1. In2GaN3 (P3m1), Sn substituting for In (site 1 of 2), 1 in 8: LDA calculated energy gap between occupied and unoccupied states 0.000 eV
2. Cs4AgAu3O4 (Fmm2): r²SCAN+rVV10 GH 10.85 GPa, Young's modulus (Voigt–Reuss–Hill average) 28.94 GPa, maximum phonon frequency at Γ (simulation cell) 545.9 cm^-1, mixing energy relative to CsAuO and CsAgO in the I4/mmm structure -4.952 meV per atom, Poisson's ratio νH in the Hill approximation 0.333, longitudinal acoustic velocity (polycrystalline average) 2.511 km/s